DFT results

r²SCAN on HSE06 geometries predicts that substitutional scandium on the hafnium site complexed with substitutional silicon on the hafnium site in m-HfO<sub>2</sub> (charge 0, spin 1/2, about C1 symmetry, nucleus: O with 1 Si at 1.83 Å and 2 Hf at 2.11 Å, 2.48 Å from the atom with the most spin) (remark: a lower, rearranged state exists; in a test radical the isotropic part was over 25% off the all-electron value) has an isotropic ¹⁷O hyperfine coupling a of -4.23 MHz and an axial ¹⁷O hyperfine coupling b (A∥ = a + 2b) of -4.17 MHz.